Computed values

When tricarbonyl(trimethylenemethane)ruthenium adsorbed on a full inhibitor layer of thiophene (bound by thiophene → C4H3S* + ½ H2; 3.9 per nm²) on bare TiN(100) slab (1.78 nm² periodic slab model) is calculated with transition-state theory on r²SCAN+rVV10 (remark: not checked against measurements; with estimated vibrations), the Arrhenius activation energy of molecular desorption (250 °C) is 0.82 eV, the log10 of the prefactor of molecular desorption in s⁻¹ (250 °C) is 19.3, the log10 of the rate constant of molecular desorption in s⁻¹ (150 °C) is 9.5, the log10 of the rate constant of molecular desorption in s⁻¹ (250 °C) is 11.4 and the log10 of the rate constant of molecular desorption in s⁻¹ (350 °C) is 12.7.

We ran DFT (r2SCAN) on S at the Mo(110)/TiN(001) coincidence interface (area per solute 0.84 nm², supercell with 12:10 surface cells, rotation angle 26.2°, in-plane strains in TiN of -1.9% and -4.1%) (remark: not checked against measurements; an idealized interface, with no sites tried inside the TiN; the fracture surfaces are metastable) and found that its free-surface segregation energy from a substitutional site in bulk Mo (negative if bound) (solute on the Mo fracture surface) is -5.18 eV.

We ran DD-r²SCAN on a Rh substitutional (Rh_{C}) in carbon in Fd-3m, No. 227 (lowest-energy configuration for each charge state) and found that its isotropic principal value of the elastic dipole (positive if it expands the crystal) (charge +1, Fermi level at the valence band top) is 33.9 eV.

When Ni migration by the vacancy mechanism in Ta2C in P-3m1 (on Ta's site, paired with a vacancy of Ta) is calculated with DFT (r2SCAN) (remark: this method missed its lab check), the activation energy of diffusion at a fixed vacancy concentration is 2.41 eV.

When the gas-phase reaction Cu(OEt) → Cu(OH) + C2H4 is calculated with transition-state theory on CCSD(T)//PBE0-D3(BJ) (remark: not checked against measurements), the log10 of the high-pressure rate constant in s⁻¹ (200 °C) is -11.5, the log10 of the high-pressure rate constant in s⁻¹ (300 °C) is -7.2 and the log10 of the high-pressure rate constant in s⁻¹ (400 °C) is -4.1.

We ran HSE06 on r²SCAN geometries on an O atom (bonded to 1 In, 1 Ga and 2 Zn; to 1 In, 2 Ga and 1 Zn without the defect; 3.52 Å from the defect) at an O vacancy holding two H (charge +2; as one H on metal and a hydroxyl; the missing O was bonded to 2 In and 1 Zn; nearest metals In at 2.0 Å, In at 2.3 Å, Zn at 2.7 Å, Ga at 3.4 Å and Ga at 3.6 Å) in amorphous InGaZnO₄ (remark: such values missed their lab check; a learned potential made the glass; the structure isn't a minimum in HSE06) and found that its quadrupole coupling C_Q of ¹⁷O is -2.74 MHz.

We ran r²SCAN+rVV10 on N/m-HfO₂(001) (bare surface) (0.95 adsorbates per nm²) (remark: not checked against measurements; the surface is metastable, as it has a lower form; a bond of the surface opens) and found that its adsorption energy (negative if bound) is -2.54 eV and its adsorption energy (against half a free N2 molecule) is 2.25 eV.

We ran HSE06 on r²SCAN geometries on an In atom (bonded to 5 O at 2.09 to 2.23 Å) in amorphous mixed oxide of indium, gallium and zinc in the atomic proportions 3:1:2 (quenched structure 3, no defects) (remark: such values missed their lab check, which had only other elements; a learned potential made the glass; the sign means little, as η is near 1) and found that its quadrupole coupling C_Q of ¹¹⁵In is 180 MHz.

We ran DFT (r2SCAN) on an O atom (bonded to 2 In and 2 Zn; 2.85 Å from the defect) at interstitial H (charge -1; as a hydroxyl; nearest metals Zn at 2.6 Å, In at 2.7 Å, In at 2.8 Å, Zn at 2.9 Å and In at 3.1 Å) in amorphous indium-zinc oxide (2:1 In:Zn) (remark: not checked against measurements; a learned potential made the glass; it may ionize in a larger cell; metals trap two of the electrons, and in HSE06 such forms are almost never as stable as charge +1; without the cell's charged background, about 0.2 eV higher per unit of positive charge; with the core hole its sign may differ) and found that its initial-state O 1s binding-energy shift (relative to its element's mean in the defect-free film) is -0.09 eV and its initial-state O 1s binding-energy shift (relative to the same atom without the defect) is -0.17 eV.

We ran r²SCAN+rVV10 on polar Pca2₁ Hf₀.₅Zr₀.₅O₂ containing Al on 6.25% of cation sites together with compensating O-site vacancies on 1.56% of O sites ((001) film, εxx = εyy = -3%, single SQS cell (Hf₁₅Zr₁₅Al₂O₆₃)) and found that its density is 8.322 g/cm³ and its effective polar phonon frequency is 316 cm-1.

When N incorporated on the O sublattice (N_{O}) in rutile tin dioxide (charge 0, spin 1/2, about C2v symmetry, nucleus: N with 3 Sn at 2.10 to 2.11 Å, part of the defect and with the most spin) is calculated with hybrid DFT (HSE06), the principal ¹⁴N hyperfine value (smallest in size) is -10.0 MHz, the principal ¹⁴N hyperfine value (middle in size) is -10.5 MHz, the principal ¹⁴N hyperfine value (largest in size) is 114 MHz and the core-polarization part of the isotropic ¹⁴N hyperfine coupling is -42.9 MHz.

We ran ωB97M-V//ωB97X-D3(BJ) on gaseous MoCl3(OMe) (name: trichloro(methoxo)molybdenum) (remark: not checked against measurements) and found that its vertical ionization energy is 8.59 eV, its adiabatic ionization energy is 8.21 eV, its vertical electron affinity is 1.47 eV, its adiabatic electron affinity is 2.48 eV and its anion vertical detachment energy is 3.36 eV.